Calculated properties

SnSiGe2 (Pmm2, no. 25) was studied in r²SCAN, where its formation energy equals 0.09 eV atom⁻¹.
Within PET-MAD-S 1.6 (machine-learned potential), CaSn2Te3 (P-3m1, no. 164) is found to have a formation energy of -0.80 eV atom⁻¹.
Ca2InIO6 (R3) was studied in BLYP (remark: doubtful: it includes the strain energy of another functional's geometry), where its formation energy equals -1.52 eV atom⁻¹.
Cd3Zn2Se3STe (Cm, no. 8) was studied in HSE, where its formation energy equals -0.75 eV atom⁻¹.
Within HSE, Lu2ScZrP4 (P2/m, no. 10) (remark: doubtful: it includes the strain energy of another functional's geometry) is found to have a formation energy of -1.70 eV atom⁻¹.
Within MACE-MPA-0 (machine-learned potential), AuGaS2 (R-3m, no. 166) is found to have a formation energy of -0.38 eV atom⁻¹.
Within optPBE-vdW, In2Ga3P2As3 (Imm2, no. 44) is found to have a formation energy of -0.29 eV atom⁻¹.
GaAt3 (C2/m, no. 12) was studied in BEEF-vdW, where its formation energy equals -0.49 eV atom⁻¹.